We ran PET-MAD-S 1.6 (machine-learned potential) on In5P2As3 in C2 (remark: without LO-TO splitting) and found that its ω_max(Γ) is 312 cm-1.
When Pb2FeTaO6 in I4/m is calculated with PET-OMat-S (machine-learned potential) (remark: not the ground state; without LO-TO splitting), the ω_max(Γ) is 743 cm-1.
We ran PET-OMat-S (machine-learned potential) on CrPd3Cu3 in P63/m (remark: not the ground state; without LO-TO splitting) and found that its ω_max(Γ) is 226 cm-1.
We ran PET-MAD-S 1.6+D3(BJ) (machine-learned potential) on Pb4AsI5 in C2/m (remark: without LO-TO splitting) and found that its ω_max(Γ) is 147 cm-1.
When RhNi4 in I4/m is calculated with DFT (PBEsol) (remark: without LO-TO splitting), the ω_max(Γ) is 262 cm-1.
When Y2PtAl in P4/mmm is calculated with MACE-MPA-0 (machine-learned potential) (remark: without LO-TO splitting), the ω_max(Γ) is 215 cm-1.
When Ni2Cu13 in P-1 is calculated with MEAM (force field) (remark: without LO-TO splitting), the ω_max(Γ) is 241 cm-1.
We ran PET-OMat-S (machine-learned potential) on MnFeCoPd in P4mm (remark: doubtful: it relaxed to a cell whose proportions differ from the given one's by over 8%; without LO-TO splitting) and found that its ω_max(Γ) is 255 cm-1.